Calculated properties

r2SCAN+rVV10 run on cubic La6YS8 (#225) finished: electron occupation of the 5d subshell per lanthanum atom = 2.0, electron occupation of the 4f subshell per lanthanum atom = 0.2, occupied La 4f band centre relative to EF = -2.88 eV, electron occupation of the 4d subshell per yttrium atom = 1.8, electron occupation of the 3p subshell per sulfur atom = 4.6, occupied S 3p band centre relative to EF = -4.45 eV
r2SCAN meta-GGA run on AgZnIn4 (P4/mmm) finished: electron occupation of the 5p subshell per indium atom = 2.1, occupied In 5p band centre relative to EF = -3.28 eV
r2SCAN meta-GGA run on orthorhombic Sc11Ir4Al9 (#65) finished: PDOS(EF) of scandium 3d orbitals per eV per atom of Sc = 0.55, PDOS(EF) of iridium 5d orbitals per eV per atom of Ir = 0.24, PDOS(EF) of aluminum 3p orbitals per eV per atom of Al = 0.29
r2SCAN+rVV10 run on orthorhombic ZrNAt (#59) finished: volume per atom = 25.3 A^3/atom
r2SCAN meta-GGA run on monoclinic Zr2CN (#15) finished: ħω_p = 5.74 eV, root-mean-square Fermi velocity = 8.30 ×10⁵ m/s, figure of merit ρ0λ = 12.8 ×10⁻¹⁶ Ω m², smallest principal plasma frequency = 5.34 eV, maximum plasma energy ħω_p = 5.98 eV, resistivity × MFP along the best axis = 12.2 ×10⁻¹⁶ Ω m²
r2SCAN+rVV10 run on monoclinic SrGa2Br8 (#12) finished: energy above the convex hull = 35 meV per atom, energy of cohesion = 3.12 eV/atom, volumetric mass density = 3.88 g cm⁻³
r2SCAN meta-GGA run on Cu3P (P63cm) finished: ε2^inter(0.5 eV) = 35, ε2^inter(0.75 eV) = 19, ε2^inter(1 eV) = 12, ε2^inter(1.25 eV) = 14, ε2^inter(1.5 eV) = 19, ε2^inter(2 eV) = 21
r2SCAN+rVV10 run on C4H10N8O8 (P21/c) finished: splitting of the top two valence bands = 0.02 eV
r2SCAN meta-GGA run on L12 MgAg3 finished: ε2^inter(0.5 eV) = 11, ε2^inter(0.75 eV) = 3.1, ε2^inter(1 eV) = 1.5, ε2^inter(1.25 eV) = 0.87, ε2^inter(1.5 eV) = 0.60, ε2^inter(2 eV) = 0.41
r2SCAN+U run on SrCo3O(PO4)3 (P21/m) finished: E(VB) − E(VB−1) in the spin channel of the valence-band maximum = 0.01 eV
r2SCAN meta-GGA run on orthorhombic Ca2Cu2Sn3 (#63) finished: ħω_p = 3.79 eV, root-mean-square Fermi velocity = 6.03 ×10⁵ m/s, figure of merit ρ0λ = 22.2 ×10⁻¹⁶ Ω m², smallest principal plasma frequency = 2.66 eV, maximum plasma energy ħω_p = 4.52 eV, resistivity × MFP along the best axis = 15.2 ×10⁻¹⁶ Ω m²
r2SCAN+U run on monoclinic CrSb(SeO3)4 (#14) finished: volume per atom = 14.4 A^3/atom